We ran r2SCAN+U+rVV10 on Br6CoK2 [R-3m, #166] and found that its wavelength of the dip in reflectivity is 680 nm and its reflectivity at the dip wavelength is 2 %.
When Ca2Pt4Al3Ge [P-4m2] is calculated with r²SCAN, the wavelength of the dip in reflectivity is 610 nm and the reflectivity at the dip wavelength is 60 %.
When CaP2Rh2 [P-3m1, #164] is calculated with r²SCAN, the wavelength of the dip in reflectivity is 720 nm and the reflectivity at the dip wavelength is 38 %.
We ran r²SCAN on CeSi2 [I41/amd] and found that its wavelength of the dip in reflectivity is 510 nm and its reflectivity at the dip wavelength is 51 %.
We ran r²SCAN on CInMgSc2 [P4/mmm, #123] and found that its wavelength of the dip in reflectivity is 540 nm and its reflectivity at the dip wavelength is 38 %.
We ran r²SCAN on NdMn2Si2 [I4/mmm] and found that its wavelength of the dip in reflectivity is 410 nm and its reflectivity at the dip wavelength is 43 %.
When CoPtW2 [I4/mmm, #139] is calculated with r²SCAN, the wavelength of the dip in reflectivity is 520 nm and the reflectivity at the dip wavelength is 55 %.
When Ge2PdSr [R-3m, #166] is calculated with r²SCAN, the wavelength of the dip in reflectivity is 410 nm and the reflectivity at the dip wavelength is 38 %.
We ran r²SCAN on N2ScTi [P4/mmm, #123] and found that its wavelength of the dip in reflectivity is 650 nm and its reflectivity at the dip wavelength is 15 %.
When Ru3Si [P4/mmm, #123] is calculated with r²SCAN, the wavelength of the dip in reflectivity is 550 nm and the reflectivity at the dip wavelength is 56 %.
When AuInZr2 [I4/mmm, #139] is calculated with r²SCAN, the wavelength of the dip in reflectivity is 570 nm and the reflectivity at the dip wavelength is 41 %.
When GdMgPt [P-62m, #189] is calculated with r²SCAN, the wavelength of the dip in reflectivity is 670 nm and the reflectivity at the dip wavelength is 55 %.